Calculated properties

[optB88-vdW//rev-vdW-DF2] reaction Hf(N(CH3)2)* → Hf(CH3NCH2)* + H* on Si-terminated HfSi(210) (axes b < c < a) (remark: this method puts whole depositions too far uphill): reaction energy (each species adsorbed separately) = 0.23 eV
[PBEsol] (0001)-oriented β-Si3N4 with 6.0 NH2 and 6.0 NH surface species per nm², band of the Si-N stretch of NH2 bonded to Hf and Si (4 modes per cell) at the reacting site before the step N-H* + N-HfCl3* → (N)2HfCl2* + HCl (earlier: HfCl4 binds at N-H and loses Cl as HCl), A_cell = 1.5 nm² (remark: not checked against measurements; rough, from few k-points): infrared intensity (per cell, summed over both in-plane directions) = 850 km/mol
[LC-ωPBE-D3(BJ)/SMD//B3LYP-D4] H3O⁺-assisted cleavage of the Sc–N bond by HF in water for the Sc(OH)F(H2O)-NHSc(OH)2(H2O) cluster model of ScN, 3 additional explicit water molecules, 1 M preassociated etchant, incoming ligand binds to the metal first (remark: this method missed its lab check; the metal has fewer neighbors than in many solids, so may react far more easily than its film; the metal may hold too few waters; ωB97M-V's barriers on metals are below measured ones; forms with a further bridge, which can be much lower, were left out): Gibbs energy barrier at 25 °C (largest rise from the reactants or any minimum reached first) = 53.2 kJ/mol, log10 of the Eyring rate per bond in s⁻¹ (25 °C, 1 mol/L of preassociated etchant) = 3.5
[ωB97M-V//r²SCAN+rVV10] clean monoclinic HfO2(-111), reaction Zr(NMe2)4 → Zr(NMe2)3* + NMe2* (dissociative adsorption), lateral cell area of 1.31 nm² (remark: not checked against measurements): adsorption energy before reaction (negative if bound) = -4.21 eV, reaction energy (from the separated reactants to the product, at the best site found) = -4.47 eV